Calculated properties

gallium phosphide, Ga-site Zn neighboring Ga-site Zn, charge -1, spin 1/2, about C2v symmetry, nucleus: P with 4 Ga at 2.36 to 2.38 Å, 7.7 Å from the atom with the most spin, mean of 2 alike / HSE06 hybrid DFT (remark: probably depends on the cell's size; the isotropic part lacks core polarization) / ³¹P isotropic hyperfine interaction a_iso 9.81 MHz / dipolar ³¹P hyperfine coupling T (A∥ = A_iso + 2T) 11.5 MHz